Q: What does DFT-r2SCAN give for CoSbS$_3$ in #62 (at 600 K)?
A: The median speed (heat carriers along the best direction) is 2.3 km/s and the median lifetime (heat carriers along the best direction) is 2.2 ps.

Task: estimate the r2SCAN+rVV10 result for CrGeSe$_3$ in #148 (at 300 K).
Answer: median speed (heat carriers along the best direction) 2.3 km/s and median lifetime (heat carriers along the best direction) 38 ps

Task: estimate the r2SCAN+rVV10 result for Hf$_3$Te$_2$ in #139 (at 300 K).
Answer: median speed (heat carriers along the worst direction) 1.1 km/s and median lifetime (heat carriers along the worst direction) 230 ps

Task: estimate the r2SCAN+rVV10 result for salesite (Cu(IO$_3$)(OH)) (at 300 K).
Answer: median speed (heat carriers along the best direction) 1.7 km/s and median lifetime (heat carriers along the best direction) 6.3 ps

Task: estimate the DFT-r2SCAN result for SrTb$_2$O$_4$ in #62 (at 600 K).
Answer: median speed (heat carriers along the best direction) 2.0 km/s and median lifetime (heat carriers along the best direction) 2.2 ps

Q: What does r2SCAN+rVV10 give for Nb$_2$Te$_3$ in #12 (at 600 K)?
A: The median speed (heat carriers along the worst direction) is 0.92 km/s and the median lifetime (heat carriers along the worst direction) is 4.5 ps.

Task: estimate the DFT-r2SCAN result for Na$_2$LiIrO$_4$ in #10 (at 300 K).
Answer: median speed (heat carriers along the best direction) 2.8 km/s and median lifetime (heat carriers along the best direction) 4.3 ps

Task: estimate the r2SCAN+rVV10 result for Pa$_2$N$_3$Cl in #12 (at 300 K).
Answer: median speed (heat carriers along the best direction) 2.1 km/s and median lifetime (heat carriers along the best direction) 8.9 ps

Q: What does DFT-r2SCAN give for SrHfTeO$_6$ in #163 (at 600 K)?
A: The median speed (heat carriers along the best direction) is 2.1 km/s and the median lifetime (heat carriers along the best direction) is 5.5 ps.

Q: What does DFT-r2SCAN give for RbCr5S8 in C2/m (at 300 K)?
A: The median speed (heat carriers along the best direction) is 2.2 km/s and the median lifetime (heat carriers along the best direction) is 5.7 ps.

Task: estimate the r2SCAN+rVV10 result for AlOCl in Pca21 (at 300 K).
Answer: median speed (heat carriers along the worst direction) 1.9 km/s and median lifetime (heat carriers along the worst direction) 11 ps

Task: estimate the r2SCAN+rVV10 result for BaZnMnTe3 in Cmcm (at 300 K).
Answer: median speed (heat carriers along the worst direction) 0.87 km/s and median lifetime (heat carriers along the worst direction) 4.4 ps

Q: What does DFT-r2SCAN give for clinopyroxene ZnSiO$_3$ in #15 (at 600 K)?
A: The median speed (heat carriers along the worst direction) is 2.1 km/s and the median lifetime (heat carriers along the worst direction) is 2.0 ps.

Q: What does DFT-r2SCAN give for alpha-B$_2$O$_3$ in #152 (at 300 K)?
A: The median speed (heat carriers along the worst direction) is 2.2 km/s and the median lifetime (heat carriers along the worst direction) is 4.2 ps.

Q: What does r2SCAN+U give for InWO$_4$ in #65 (at 300 K)?
A: The median speed (heat carriers along the worst direction) is 2.4 km/s and the median lifetime (heat carriers along the worst direction) is 17 ps.

Q: What does DFT-r2SCAN give for BaRu$_2$O$_6$ in #162 (at 300 K)?
A: The median speed (heat carriers along the worst direction) is 1.7 km/s and the median lifetime (heat carriers along the worst direction) is 11 ps.